r2SCAN shifted to the HSE06 gap predicts that Li4DyY3S8 (R-3m) (remark: 4f levels left out) has an E_onset (direct absorption, α = 1/μm) of 3.88 eV, a theoretical absorption onset relative to the band gap of 1.00 eV, an E_onset (direct absorption, α = 10/μm) of 3.94 eV, an optical absorption coefficient for vertical transitions at a wavelength of 589 nm of 0.00 per μm and an ideal solar conversion efficiency of a 0.5 micron thick PV cell without phonon-assisted absorption of 0.1 %. r2SCAN shifted to the HSE06 gap gives CdF6NaY (P3, no. 143) an E_onset (direct absorption, α = 1/μm) of 7.79 eV, a theoretical absorption onset relative to the band gap of 0.32 eV, an E_onset (direct absorption, α = 10/μm) of 8.14 eV, an optical absorption coefficient for vertical transitions at a wavelength of 589 nm of 0.00 per μm and an ideal solar conversion efficiency of a 0.5 micron thick PV cell without phonon-assisted absorption of 0.0 %. r2SCAN shifted to the HSE06 gap gives Bi6Ti3WO18 (P1) an E_onset (direct absorption, α = 1/μm) of 4.04 eV, a theoretical absorption onset relative to the band gap of 0.49 eV, an E_onset (direct absorption, α = 10/μm) of 4.45 eV, an optical absorption coefficient for vertical transitions at a wavelength of 589 nm of 0.00 per μm and an ideal solar conversion efficiency of a 0.5 micron thick PV cell without phonon-assisted absorption of 0.2 %. r2SCAN shifted to the HSE06 gap gives AlGa2InO6 (C2/c, no. 15) an E_onset (direct absorption, α = 1/μm) of 3.99 eV, a theoretical absorption onset relative to the band gap of 0.15 eV, an E_onset (direct absorption, α = 10/μm) of 5.35 eV, an optical absorption coefficient for vertical transitions at a wavelength of 589 nm of 0.00 per μm and an ideal solar conversion efficiency of a 0.5 micron thick PV cell without phonon-assisted absorption of 0.1 %. r2SCAN+rVV10 shifted to the HSE06 gap predicts that FrMnSe3Y (Cmcm, no. 63) has an E_onset (direct absorption, α = 1/μm) of 3.16 eV, a theoretical absorption onset relative to the band gap of 0.16 eV, an E_onset (direct absorption, α = 10/μm) of 3.26 eV, an optical absorption coefficient for vertical transitions at a wavelength of 589 nm of 0.00 per μm and an ideal solar conversion efficiency of a 0.5 micron thick PV cell without phonon-assisted absorption of 3.1 %. r2SCAN+U shifted to the HSE06 gap gives BaNi(CO3)2 (R-3) an E_onset (direct absorption, α = 1/μm) of 5.48 eV, a theoretical absorption onset relative to the band gap of 0.23 eV, an E_onset (direct absorption, α = 10/μm) of 6.32 eV, an optical absorption coefficient for vertical transitions at a wavelength of 589 nm of 0.00 per μm and an ideal solar conversion efficiency of a 0.5 micron thick PV cell without phonon-assisted absorption of 0.0 %. r2SCAN+rVV10 shifted to the HSE06 gap gives CuF5Sb (C2/c, no. 15) an E_onset (direct absorption, α = 1/μm) of 4.61 eV, a theoretical absorption onset relative to the band gap of 0.09 eV, an E_onset (direct absorption, α = 10/μm) of 5.05 eV, an optical absorption coefficient for vertical transitions at a wavelength of 589 nm of 0.00 per μm and an ideal solar conversion efficiency of a 0.5 micron thick PV cell without phonon-assisted absorption of 0.0 %. r2SCAN shifted to the HSE06 gap gives F6LiPa (R-3, no. 148) an E_onset (direct absorption, α = 1/μm) of 6.85 eV, a theoretical absorption onset relative to the band gap of 0.16 eV, an E_onset (direct absorption, α = 10/μm) of 7.55 eV, an optical absorption coefficient for vertical transitions at a wavelength of 589 nm of 0.00 per μm and an ideal solar conversion efficiency of a 0.5 micron thick PV cell without phonon-assisted absorption of 0.0 %. r2SCAN+rVV10 shifted to the HSE06 gap gives Br2Cl4K2Th (I4/mmm, no. 139) an E_onset (direct absorption, α = 1/μm) of 6.09 eV, a theoretical absorption onset relative to the band gap of 0.33 eV, an E_onset (direct absorption, α = 10/μm) of 6.15 eV, an optical absorption coefficient for vertical transitions at a wavelength of 589 nm of 0.00 per μm and an ideal solar conversion efficiency of a 0.5 micron thick PV cell without phonon-assisted absorption of 0.0 %. r2SCAN shifted to the HSE06 gap predicts that NbO6SmSr2 (P21/c, no. 14) (remark: 4f levels left out) has an E_onset (direct absorption, α = 1/μm) of 5.04 eV, a theoretical absorption onset relative to the band gap of 0.24 eV, an E_onset (direct absorption, α = 10/μm) of 5.19 eV, an optical absorption coefficient for vertical transitions at a wavelength of 589 nm of 0.00 per μm and an ideal solar conversion efficiency of a 0.5 micron thick PV cell without phonon-assisted absorption of 0.0 %. r2SCAN+rVV10 shifted to the HSE06 gap predicts that BaGeMnS4 (Fdd2, no. 43) has an E_onset (direct absorption, α = 1/μm) of 3.37 eV, a theoretical absorption onset relative to the band gap of 0.18 eV, an E_onset (direct absorption, α = 10/μm) of 4.18 eV, an optical absorption coefficient for vertical transitions at a wavelength of 589 nm of 0.00 per μm and an ideal solar conversion efficiency of a 0.5 micron thick PV cell without phonon-assisted absorption of 2.0 %. r2SCAN+U shifted to the HSE06 gap predicts that GeMnO6Te (P312, no. 149) has an E_onset (direct absorption, α = 1/μm) of 3.96 eV, a theoretical absorption onset relative to the band gap of 0.74 eV, an E_onset (direct absorption, α = 10/μm) of 4.75 eV, an optical absorption coefficient for vertical transitions at a wavelength of 589 nm of 0.00 per μm and an ideal solar conversion efficiency of a 0.5 micron thick PV cell without phonon-assisted absorption of 0.4 %. r2SCAN shifted to the HSE06 gap gives Gd4GaSbS9 (Aea2) an E_onset (direct absorption, α = 1/μm) of 3.20 eV, a theoretical absorption onset relative to the band gap of 0.09 eV, an E_onset (direct absorption, α = 10/μm) of 3.39 eV, an optical absorption coefficient for vertical transitions at a wavelength of 589 nm of 0.00 per μm and an ideal solar conversion efficiency of a 0.5 micron thick PV cell without phonon-assisted absorption of 2.7 %. r2SCAN shifted to the HSE06 gap gives N2OZr2 (P1, no. 1) an E_onset (direct absorption, α = 1/μm) of 3.43 eV, a theoretical absorption onset relative to the band gap of 0.52 eV, an E_onset (direct absorption, α = 10/μm) of 3.88 eV, an optical absorption coefficient for vertical transitions at a wavelength of 589 nm of 0.00 per μm and an ideal solar conversion efficiency of a 0.5 micron thick PV cell without phonon-assisted absorption of 1.9 %. r2SCAN+U+rVV10 shifted to the HSE06 gap gives Br3KNi (P63/mmc, no. 194) an E_onset (direct absorption, α = 1/μm) of 3.69 eV, a theoretical absorption onset relative to the band gap of 0.13 eV, an E_onset (direct absorption, α = 10/μm) of 3.87 eV, an optical absorption coefficient for vertical transitions at a wavelength of 589 nm of 0.00 per μm and an ideal solar conversion efficiency of a 0.5 micron thick PV cell without phonon-assisted absorption of 0.6 %. r2SCAN+rVV10 shifted to the HSE06 gap predicts that C14H14N2NiO5S2 (P-1, no. 2) has an E_onset (direct absorption, α = 1/μm) of 4.49 eV, a theoretical absorption onset relative to the band gap of 0.30 eV, an E_onset (direct absorption, α = 10/μm) of 4.73 eV, an optical absorption coefficient for vertical transitions at a wavelength of 589 nm of 0.00 per μm and an ideal solar conversion efficiency of a 0.5 micron thick PV cell without phonon-assisted absorption of 0.0 %. r2SCAN shifted to the HSE06 gap gives H6IrLiNa2 (P-3m1, no. 164) an E_onset (direct absorption, α = 1/μm) of 5.00 eV, a theoretical absorption onset relative to the band gap of 0.42 eV, an E_onset (direct absorption, α = 10/μm) of 6.16 eV, an optical absorption coefficient for vertical transitions at a wavelength of 589 nm of 0.00 per μm and an ideal solar conversion efficiency of a 0.5 micron thick PV cell without phonon-assisted absorption of 0.0 %. r2SCAN+rVV10 shifted to the HSE06 gap predicts that C9H13NO6 (P21) has an E_onset (direct absorption, α = 1/μm) of 7.05 eV, a theoretical absorption onset relative to the band gap of 0.02 eV, an E_onset (direct absorption, α = 10/μm) of 7.40 eV, an optical absorption coefficient for vertical transitions at a wavelength of 589 nm of 0.00 per μm and an ideal solar conversion efficiency of a 0.5 micron thick PV cell without phonon-assisted absorption of 0.0 %. r2SCAN shifted to the HSE06 gap predicts that BLiNa2O3 (C2, no. 5) has an E_onset (direct absorption, α = 1/μm) of 6.24 eV, a theoretical absorption onset relative to the band gap of 0.80 eV, an E_onset (direct absorption, α = 10/μm) of 7.27 eV, an optical absorption coefficient for vertical transitions at a wavelength of 589 nm of 0.00 per μm and an ideal solar conversion efficiency of a 0.5 micron thick PV cell without phonon-assisted absorption of 0.0 %. r2SCAN+rVV10 shifted to the HSE06 gap gives InOF (indium oxyfluoride) (Pmmn, no. 59) an E_onset (direct absorption, α = 1/μm) of 3.44 eV, a theoretical absorption onset relative to the band gap of 0.31 eV, an E_onset (direct absorption, α = 10/μm) of 4.75 eV, an optical absorption coefficient for vertical transitions at a wavelength of 589 nm of 0.00 per μm and an ideal solar conversion efficiency of a 0.5 micron thick PV cell without phonon-assisted absorption of 1.3 %. r2SCAN+rVV10 shifted to the HSE06 gap gives C16H17NO4 (P21, no. 4) an E_onset (direct absorption, α = 1/μm) of 4.58 eV, a theoretical absorption onset relative to the band gap of 0.06 eV, an E_onset (direct absorption, α = 10/μm) of 4.81 eV, an optical absorption coefficient for vertical transitions at a wavelength of 589 nm of 0.00 per μm and an ideal solar conversion efficiency of a 0.5 micron thick PV cell without phonon-assisted absorption of 0.0 %. r2SCAN shifted to the HSE06 gap predicts that O6ScY3 (Cmc21, no. 36) has an E_onset (direct absorption, α = 1/μm) of 5.71 eV, a theoretical absorption onset relative to the band gap of 0.32 eV, an E_onset (direct absorption, α = 10/μm) of 6.30 eV, an optical absorption coefficient for vertical transitions at a wavelength of 589 nm of 0.00 per μm and an ideal solar conversion efficiency of a 0.5 micron thick PV cell without phonon-assisted absorption of 0.0 %. r2SCAN+rVV10 shifted to the HSE06 gap predicts that Rb2GaAlSe4 (Fddd) has an E_onset (direct absorption, α = 1/μm) of 3.72 eV, a theoretical absorption onset relative to the band gap of 0.42 eV, an E_onset (direct absorption, α = 10/μm) of 4.21 eV, an optical absorption coefficient for vertical transitions at a wavelength of 589 nm of 0.00 per μm and an ideal solar conversion efficiency of a 0.5 micron thick PV cell without phonon-assisted absorption of 0.6 %. r2SCAN+rVV10 shifted to the HSE06 gap predicts that C15H15FN2O2 (P-1, no. 2) has an E_onset (direct absorption, α = 1/μm) of 4.34 eV, a theoretical absorption onset relative to the band gap of 0.02 eV, an E_onset (direct absorption, α = 10/μm) of 4.35 eV, an optical absorption coefficient for vertical transitions at a wavelength of 589 nm of 0.00 per μm and an ideal solar conversion efficiency of a 0.5 micron thick PV cell without phonon-assisted absorption of 0.0 %.